First-principles data

r2SCAN+rVV10//rev-vdW-DF2 run on (CH3)2NNH2(a) → N(CH3)2(a) + NH2(a) on fluorine-precovered ruthenium (0001) at 11.8 F nm⁻², cell cross-section 1.02 nm^2 (remark: the same calculation in rev-vdW-DF2 missed its lab check on clean surfaces' barriers; the barrier may be too high, as the path starts above the reactants' lowest state) finished: activation barrier relative to the adsorbed reactant = 1.48 eV, transition-state energy relative to that on the clean surface, both referenced to the gas phase = 0.82 eV